SnTe2 [P21/c, no. 14] by r2SCAN+D3(BJ) → density ρ 5.585 g/cm³, average nearest-neighbor distance ⟨d_NN⟩ 2.777 Å, a 7.306 Å, length of lattice vector b 8.733 Å, unit-cell parameter c 7.315 Å, β (conventional cell) 107.7 degrees
TaLaBa2O6 [R-3, no. 148], +1.5% uniaxial strain along [1-100], other dimensions held by DFT (r2SCAN) (remark: doubtful) → hole conductivity effective mass (directional harmonic mean) 1.859 m_e
Au3CoTi4 [P4/mmm, no. 123] by MACE-MPA-0 (machine-learned potential) → Hill shear modulus 32.53 GPa, Young's modulus (Voigt–Reuss–Hill average) 90.23 GPa, C11 158.6 GPa, C12 103.4 GPa, C13 128.6 GPa, C33 176.8 GPa
CdAgCsS2 [P2/c, no. 13] by DFT (r2SCAN) → density ρ 4.827 g/cm³, average nearest-neighbor distance ⟨d_NN⟩ 2.658 Å, a 7.846 Å, length of lattice vector b 6.232 Å, unit-cell parameter c 6.437 Å, β (conventional cell) 114.2 degrees
In2Pd3 [Fddd, no. 70] by DFT (r2SCAN) → density of states N(E) averaged over approximately E_F ± 0.2 eV 0.345 states/eV per atom
AlFe2Ti [P4/mmm, no. 123], -2.25% biaxial strain in the (100) plane by EAM (force field) → wavenumber of the lowest-lying optical phonon at the Brillouin zone centre (negative if imaginary) 169.8 cm⁻¹
ordered Co2Ge0.5Si0.5 [P4/mmm, no. 123] by DFT (PBEsol) → atomic volume 12.4 Å³ per atom
NiCo4Rh3 [Pmm2, no. 25] by DFT (PBEsol) → magnetic moment 1.10 Bohr magnetons per atom
CH5NO2 [Pc, no. 7] by MACE-MPA-0+D3(BJ) (machine-learned potential) → atomic volume 9.0 Å³ per atom
Sc8AlInBi2N4 [Imm2], +2% biaxial strain in the (001) plane by DFT (PBEsol) → density of states N(E) averaged over approximately E_F ± 0.4 eV 0.495 states/eV per atom, strain energy E_s 8.504 meV per atom, average in-plane normal stress (+ tensile, − compressive) 4.003 GPa
RuTlCsF6 [F-43m, no. 216] by WC (remark: doubtful: the average over energy may be far from the value at the Fermi level itself, and can even change the other way) → density of states N(E) averaged over approximately E_F ± 0.2 eV 0.906 states/eV per atom
PtPdZnGa [P4mm], on the lattice of PtPdAgGa by DFT (r2SCAN) → average nearest-neighbor distance ⟨d_NN⟩ 2.718 Å, avg. NN distance at the Zn site (12 neighbors) 2.821 Å
ScBaGeF [P4/nmm, no. 129], on the lattice of BaAlGeF by SG4 → density of states N(E) averaged over approximately E_F ± 0.2 eV 0.491 states/eV per atom
MoTaC2 [P-6m2, no. 187], +6.75% shear strain between [0001] and [11-20] by PBEsol+DMFT → largest long-lived d-shell local moment in the paramagnetic state 0.000 μB, maximum instantaneous local moment of a d shell 1.706 μB, quasiparticle mass renormalisation 1.024
ZnBeSe2 [Cc, no. 9] by MACE-MPA-0 (machine-learned potential) → formation energy per atom -0.74 eV atom⁻¹
Pt2ZrSe6 [C2/m, no. 12], +2.4% biaxial strain in the (001) plane, other dimensions held by rev-vdW-DF2 (remark: doubtful: the gap is so narrow that the bands may be inverted) → hole conductivity effective mass (directional harmonic mean) 0.619 m_e
Tl2SeCl4Br2 [I4/mmm, no. 139] by hybrid DFT (HSE06) → a 7.201 Å, unit-cell parameter c 10.35 Å, density ρ 4.882 g/cm³, average nearest-neighbor distance ⟨d_NN⟩ 2.698 Å
Pb4SSe2Te [R3m, no. 160], R3m order with 30% unlike pairs by SevenNet-l3i5 (machine-learned potential) → relative energy vs. the R3m ordering with 20% heteroatomic pairs 0.804 meV per atom
Ti2Sr3O7 [Imm2, no. 44], on the lattice of Ca3Ti2O7 by DFT (PBEsol) → hole conductivity effective mass (directional harmonic mean) 1.336 m_e
Cu4KRbCl4I2 [Pm, no. 6] by DFT (PBEsol) → formation energy per atom -0.94 eV atom⁻¹
Zr2Pr2O5S2 [I4/mmm, no. 139], -1.5% biaxial strain in the (001) plane by hybrid DFT (HSE06) → largest atomic spin magnetic moment 1.902 μB
SnLi2MgSe4 [I-4, no. 82] by DFT (PBEsol) → average electron effective mass 0.28 m_e
Hf5C4O [R-3m, no. 166], -2% uniaxial strain along [11-20] by DFT (r2SCAN) → unit-cell parameter c 40.13 Å, density ρ 12.95 g/cm³, average nearest-neighbor distance ⟨d_NN⟩ 2.256 Å, shortest Hf–X distance (X in the first shell) 2.201 Å, longest Hf–neighbour distance in the first coordination sphere 2.390 Å, mean transverse strain ε_trans 0.423 %
Cr3V2 [I4/mmm, no. 139], -1% biaxial strain in the (001) plane by PET-OMat-S (machine-learned potential) → atomic volume 12.0 Å³ per atom